DFT results

Within DFT-r2SCAN, B2NSb (space group R3m) is found to have a density of electronic states g(E) within roughly 0.2 eV on either side of the Fermi level of 0.180 states/eV per atom and a Fermi-surface average of v$_F$ of 4.132 10⁵ m/s.